Calculated properties

* 4H-SiC (space group P63mc), Mg substitutional on C, Mg_C(k) center in the 4H lattice, relaxed off-site configuration, q = +2, spin state 2S = 2: r²SCAN + T-matrix (remark: not checked against measurements; the defect's scattering is probably a little low; a weak resonance can come from the cell's size; leaves out scattering by the defect's spin or reorientation) resonance frequency for phonon scattering 3.5 THz
* cubic GaAs, interstitial Fe, net charge: +1, number of unpaired electrons: 3: PBEsol (partly with r²SCAN force constants) + T-matrix (remark: not checked against measurements; the defect's scattering is probably a little low; a weak resonance can come from the cell's size; leaves out scattering by the defect's spin or reorientation; rough, as an atom is too loosely held to be harmonic; sensitive to a small gap between the defect's levels) resonance frequency for phonon scattering 0.81 THz
* wurtzite BeO, Ga substitutional on Be, defect charge of +1: PBEsol (partly with r²SCAN force constants) + T-matrix (remark: not checked against measurements; the defect's scattering is probably a little low; a weak resonance can come from the cell's size) resonance frequency for phonon scattering 5.0 THz
* wurtzite AlN (space group P63mc), B on N's site, charge -2: PBEsol (partly with r²SCAN force constants) + T-matrix (remark: not checked against measurements; the defect's scattering is probably a little low; a weak resonance can come from the cell's size; the change in the bonds probably reaches beyond the atoms calculated) resonance frequency for phonon scattering 3.3 THz
* B1 MgO, Fe substitutional on Mg, net charge: +1, number of unpaired electrons: 5: r²SCAN + T-matrix (remark: not checked against measurements; the defect's scattering is probably a little low; a weak resonance can come from the cell's size; leaves out scattering by the defect's spin or reorientation) resonance frequency for phonon scattering 5.9 THz
* cubic BN, interstitial P, defect charge of +1: r²SCAN + T-matrix (remark: not checked against measurements; the defect's scattering is probably a little low; a weak resonance can come from the cell's size) resonance frequency for phonon scattering 5.8 THz
* beta-Si3N4, interstitial As, net charge: +2, unpaired electrons: 1: PBEsol (partly with r²SCAN force constants) + T-matrix (remark: not checked against measurements; the defect's scattering is probably a little low; a weak resonance can come from the cell's size; leaves out scattering by the defect's spin or reorientation; this method makes the pure crystal's conductivity far too high; rough, as an atom is too loosely held to be harmonic) resonance frequency for phonon scattering 1.7 THz
* zinc-blende AlAs (space group F-43m), interstitial Cu, defect charge of +1: r²SCAN + T-matrix (remark: not checked against measurements; the defect's scattering is probably a little low; a weak resonance can come from the cell's size) resonance frequency for phonon scattering 1.7 THz